DFT (PBEsol) predicts that monoclinic copper vanadium oxide (CuV$_{3}$O$_{8}$) (space group No. 12) (biaxially strained by +0.5% in the (010) plane) has a volume of 13 Å³/atom.
MACE-MPA-0 (machine-learned potential) predicts that orthorhombic Pt-Ir-Ni-Al compound PtIrNi$_{2}$Al$_{4}$ (space group No. 38) has a volume of 13 Å³/atom.